Simulation summary

- LiCd12Zn3HTe15 (R3m), (11-20) surface: r²SCAN surface energy 0.20 J/m2